| compound | symmetry | case | functional | remark | result |
|---|---|---|---|---|---|
| Rh<sub>2</sub>Si | No. 62 | isostructural with Co<sub>2</sub>Si, axes chosen so that b < a < c, pulled parallel to [010], only the axial stress nonzero | r²SCAN | past the first instability in r2SCAN | interatomic distance for the most elongated Rh–Rh neighbor pair under 20% tensile strain 3.493 Å |
| Rh | No. 225 | sheared along [110] on (001), cell otherwise free to relax | r²SCAN | past the first instability in r2SCAN | length of the most stretched Rh–Rh bond at 14% shear strain 2.860 Å; length of the most stretched Rh–Rh bond at 17.5% shear strain 2.914 Å; length of the most stretched Rh–Rh bond at 18.6% shear strain 2.931 Å; length of the most stretched Rh–Rh bond at 21% shear strain 2.972 Å; length of the most stretched Rh–Rh bond at 24.5% shear strain 3.033 Å |